Computed values

Q: What does r2SCAN+U give for MgMnGeO₄ (space group Pnma, No. 62)?
A: The elastic modulus c44 is 57.3 GPa, the elastic modulus c55 is 56.2 GPa and the elastic modulus c66 is 38.2 GPa.

Q: What does DFT (r2SCAN) give for Fe₂As₃S (space group Pm, No. 6)?
A: The elastic modulus c46 is -2.4 GPa.

Q: What does DFT (r2SCAN) give for Zr6As2S (space group C2/m)?
A: The elastic modulus c46 is 11.9 GPa.

Task: estimate the r2SCAN+rVV10 result for C₂₄H₂₈B₂CaN₁₆O₂ (space group P1̄, No. 2).
Answer: elastic modulus c11 16.3 GPa, elastic modulus c12 9.7 GPa, elastic modulus c13 11.4 GPa, elastic modulus c22 24.9 GPa, elastic modulus c23 12.9 GPa and elastic modulus c33 26.9 GPa

Q: What does DFT (r2SCAN) give for Sc₃Ni₁₁Si₄ (space group P6₃/mmc, No. 194)?
A: The elastic modulus c11 is 279 GPa, the elastic modulus c12 is 133 GPa, the elastic modulus c13 is 116 GPa, the elastic modulus c33 is 310 GPa and the elastic modulus c44 is 73.6 GPa.

Q: What does DFT (r2SCAN) give for TbCuW₂O₈ (space group P1̄, No. 2)?
A: The elastic modulus c45 is 2.2 GPa, the elastic modulus c46 is 0.6 GPa and the elastic modulus c56 is -10.5 GPa.

Task: estimate the DFT (r2SCAN) result for Ca₂Ti₃O₈ (space group C2/m, No. 12).
Answer: elastic modulus c44 65.1 GPa, elastic modulus c55 73.2 GPa, elastic modulus c66 30.6 GPa, elastic modulus c15 0.0 GPa, elastic modulus c25 0.9 GPa and elastic modulus c35 -25.0 GPa

Q: What does DFT (r2SCAN) give for AuGaAl (space group P4/nmm, No. 129)?
A: The elastic modulus c11 is 141 GPa, the elastic modulus c12 is 67.3 GPa, the elastic modulus c13 is 90.2 GPa, the elastic modulus c33 is 132 GPa, the elastic modulus c44 is 36.1 GPa and the elastic modulus c66 is 21.6 GPa.

Q: What does DFT (r2SCAN) give for Cu2OF2 (space group Fddd)?
A: The elastic modulus c44 is 4.1 GPa, the elastic modulus c55 is 5.9 GPa and the elastic modulus c66 is 45.8 GPa.

Task: estimate the DFT (r2SCAN) result for Ba₂Ru₃O₁₀ (space group C2/m, No. 12).
Answer: elastic modulus c44 48.8 GPa, elastic modulus c55 47.8 GPa, elastic modulus c66 12.0 GPa, elastic modulus c15 0.2 GPa, elastic modulus c25 12.9 GPa and elastic modulus c35 -40.6 GPa

Q: What does DFT (r2SCAN) give for ZrPtGa₂ (space group Cmcm, No. 63)?
A: The elastic modulus c44 is 55.1 GPa, the elastic modulus c55 is 101 GPa and the elastic modulus c66 is 59.3 GPa.

Q: What does DFT (r2SCAN) give for MnRhPt2 (space group P4/mmm)?
A: The elastic modulus c11 is 327 GPa, the elastic modulus c12 is 186 GPa, the elastic modulus c13 is 165 GPa, the elastic modulus c33 is 329 GPa, the elastic modulus c44 is 130 GPa and the elastic modulus c66 is 150 GPa.

Q: What does DFT (r2SCAN) give for La2Zn (space group P4/mmm)?
A: The elastic modulus c11 is 65.1 GPa, the elastic modulus c12 is 17.8 GPa, the elastic modulus c13 is 28.3 GPa, the elastic modulus c33 is 48.4 GPa, the elastic modulus c44 is 32.8 GPa and the elastic modulus c66 is 23.3 GPa.

Task: estimate the DFT (r2SCAN) result for La₁₀In₃As₃ (space group P6̄2m, No. 189).
Answer: elastic modulus c11 91.8 GPa, elastic modulus c12 36.6 GPa, elastic modulus c13 32.9 GPa, elastic modulus c33 68.2 GPa and elastic modulus c44 26.1 GPa

Task: estimate the DFT (r2SCAN) result for DyPt₂Si₂ (space group P4/nmm, No. 129).
Answer: elastic modulus c11 242 GPa, elastic modulus c12 99.0 GPa, elastic modulus c13 152 GPa, elastic modulus c33 248 GPa, elastic modulus c44 67.3 GPa and elastic modulus c66 8.5 GPa

Task: estimate the r2SCAN+rVV10 result for C₂₀H₁₄N₆PdS₄ (space group P1̄, No. 2).
Answer: elastic modulus c11 22.9 GPa, elastic modulus c12 7.9 GPa, elastic modulus c13 11.3 GPa, elastic modulus c22 16.0 GPa, elastic modulus c23 11.4 GPa and elastic modulus c33 41.0 GPa